| crystal | symmetry | system | method | formation energy [eV per atom] | experiment |
|---|---|---|---|---|---|
| rhombohedral ordered Ge$_2$TeI$_{0.5}$Br$_{1.5}$ | R3m | - | r2SCAN+rVV10 | -0.3 | - |
| orthorhombic Ag2 Mg3 Sn3 | Imm2 | - | r2SCAN | -0.1 | - |
| Pd2AuTe3Se3 | P31m | - | r2SCAN+rVV10 | -0.2 | - |
| LiTi6Nb3O20 | Cmm2 | - | r2SCAN | -3.1 | - |
| cubic gallium(III) fluoride (GaF$_3$) | Pm-3m | - | r2SCAN | -2.9 | GaF3 (R-3c): formation enthalpy = -278 kcal/mol, or -3.01 eV/atom (single crystal, 298 K) |
| Rb2Th2O5 | C2/m | - | PBE | -2.9 | - |
| Li2PoO3 | C2/m | - | r2SCAN | -1.5 | - |
| KNa2Cu3Sb2 | R-3m | - | r2SCAN | -0.3 | - |
| NaHSe | Pmc21 | - | r2SCAN | -0.7 | NaHSe (II, R-3m): formation enthalpy = -27.8 kcal/mol |
| orthorhombic H4 N2 Si1 | Cmc2$_1$ | - | r2SCAN+rVV10 | -0.4 | - |
| 6R-tantalum disulphide | R3m | NM calculation | r2SCAN+rVV10 | -1.2 | TaS2 (hexagonal): formation enthalpy = -354 kJ/mol, or -1.223 eV/atom (298 K) |
| rhombohedral indium(II) sulfide (InS) | R-3m | - | r2SCAN | -0.6 | InS (Pnnm): formation enthalpy = -138.1 kJ/mol (298.15 K) |
| hexagonal In4 La1 Yb1 | P-6m2 | - | PBE | -0.5 | - |
| orthorhombic H2 Sn1 Ta2 Ti1 | Pmmm | - | r2SCAN | -0.2 | - |
| rhombohedral bismuth orthoborate (BiBO$_3$) | R3 | - | HSE06 | -1.8 | - |
| K2LiVF6 | Fm-3m | - | r2SCAN+U | -3.2 | - |